{"formula": "monoclinic HZO", "sg": "Pc", "case": "complex of Sc at the Hf position and Y at the Zr position (Sc_Hf–Y_Zr), alloy in an ordered configuration", "xc": "HSE06", "net spin moment (charge 0) [μB]": 0, "net spin moment (charge -2) [μB]": 0}
{"formula": "hexagonal lanthanum oxide", "case": "complex of Al at the La position and N at the O position (Al_La–N_O)", "xc": "HSE06", "remark": "Al_La–N_O(+5) may not be converged", "net spin moment (charge +5) [μB]": 0}